Simulation summary

When rhombohedral bismuth telluride (0001) deposited on monoclinic bismuth vanadate (010) is calculated with r²SCAN+rVV10, the work per unit area to separate the interface into two free surfaces is 0.314 J/m^2, the closest atomic contact across the interface is 3.13 Å and the interface dipole (ID) is -0.464 eV.